Computed values

AlInO3 in R-3c, +2% biaxial strain in the (0001) plane by MACE-MPA-0 (machine-learned potential) → ΔE vs. the undeformed cell 11.56 meV atom⁻¹, average in-plane stress (tensile positive) 8.766 GPa
YbSi in Cmcm, uniaxial [100] strain of +1.6%, laterally clamped by PBEsol (remark: without LO-TO splitting) → ω_max(Γ) 392 cm⁻¹